DFT results

PBEsol on HSE06 geometries gives the Ca–Al complex (Ca_Ga–Al_Ga) in wurtzite GaN (charge 0, spin 1/2, about C1 symmetry, nucleus: Ca with 4 N at 2.20 to 2.26 Å, part of the defect, 2.26 Å from the atom with the most spin) (remark: the isotropic part lacks core polarization) an isotropic ⁴³Ca hyperfine coupling a of 4.33 MHz and an anisotropic ⁴³Ca hyperfine constant b (A∥ = a + 2b) of -4.63 MHz.

PBEsol on HSE06 geometries gives the Ti–Ca complex (Ti_Al–Ca_Al) in w-AlN (charge -1, spin 1/2, about Cs symmetry, nucleus: Ca with 5 N at 2.18 to 2.93 Å, part of the defect, 3.11 Å from the atom with the most spin) (remark: the isotropic part lacks core polarization) an isotropic ⁴³Ca hyperfine coupling a of 0.10 MHz and an anisotropic ⁴³Ca hyperfine constant b (A∥ = a + 2b) of -0.10 MHz.